Computed values

## α-quartz SiO2, Ga_Si-C_Si pair, charge state -1
r²SCAN results
remark: such values missed their lab check
initial-state Si 2p BE shift vs. pristine bulk (one atom, 3.9 Å from defect center): -1.20 eV
initial-state O 1s BE shift vs. pristine bulk (one atom, 4.2 Å from defect center): -0.55 eV
initial-state Si 2p BE shift vs. pristine bulk (one atom, 4.4 Å from defect center): -1.16 eV

## zinc-blende CdTe (F-43m), interstitial H, in the lowest form on its migration path
GGA-PBEsol results
remark: not checked against measurements
minimum principal component of the elastic dipole tensor, charge state +1, Fermi level at the valence band maximum (positive for expansion): 5.0 eV
elastic dipole P_mid (intermediate eigenvalue, positive for outward expansion of the crystal), charge +1, EF = VBM: 5.0 eV
P1 in the +1 charge state for EF = Ev (elastic dipole principal values ordered P1 ≥ P2 ≥ P3, positive for dilatation of the crystal): 5.9 eV